Simulation summary

| formula | symmetry | theory | energy of formation [eV per atom] |
|---|---|---|---|
| BaCu4SnP2 | P4/mmm | DFT (r2SCAN) | -0.4 |
| Cs2PaMo3O12 | R-3m | DFT (r2SCAN) | -2.5 |
| TbVO<sub>2</sub>(SeO<sub>3</sub>)<sub>2</sub> | P2<sub>1</sub>/m | DFT (r2SCAN) | -2.0 |
| CrCo3Ni12 | P4/mmm | DFT (r2SCAN) | 0.0 |
| AuSnAs<sub>2</sub> | C2/m | DFT (r2SCAN) | -0.1 |
| La3PdN | Pnma | DFT (r2SCAN) | -1.0 |
| V<sub>6</sub>Mo<sub>5</sub>Sb | Immm | DFT (r2SCAN) | -0.1 |
| Sr2Pd4PtSb3 | P-4m2 | DFT (r2SCAN) | -0.8 |
| Sc3Co6Si2 | Im-3m | DFT (r2SCAN) | -0.5 |
| NiIn2SnTe | P4/mmm | r2SCAN+rVV10 | -0.2 |
| La4ZrSn3 | I4/mcm | DFT (r2SCAN) | -0.8 |
| BaZn2Sn2O7 | I4/mmm | DFT (r2SCAN) | -2.0 |
| Ca<sub>3</sub>Ag<sub>4</sub>Al<sub>7</sub> | C2/m | DFT (r2SCAN) | -0.3 |
| FePt14Ga | Amm2 | DFT (r2SCAN) | -0.1 |
| Ce<sub>2</sub>SiS<sub>5</sub> | P2<sub>1</sub>/c | DFT (r2SCAN) | -1.8 |
| La<sub>2</sub>TiVN<sub>5</sub> | Cmc2<sub>1</sub> | DFT (r2SCAN) | -1.5 |
| Mg<sub>2</sub>Ag<sub>5</sub>Al | Pbam | DFT (r2SCAN) | -0.1 |
| Pd<sub>2</sub>HfSb | P6<sub>3</sub>/mmc | DFT (r2SCAN) | -0.6 |
| lithium zinc antimonide | F-43m | DFT (r2SCAN) | -0.4 |
| La<sub>2</sub>Mg<sub>4</sub>RhPt | Amm2 | DFT (r2SCAN) | -0.6 |
| La<sub>6</sub>Ru<sub>3</sub>Ag | P2<sub>1</sub>/m | DFT (r2SCAN) | -0.3 |
| MoPt<sub>2</sub>Ge<sub>3</sub> | Pmc2<sub>1</sub> | DFT (r2SCAN) | -0.4 |
| Sc4Ag3Al | P4/mmm | DFT (r2SCAN) | -0.3 |
| Ca<sub>2</sub>PtPuO<sub>6</sub> | C2/m | r2SCAN+U | -2.6 |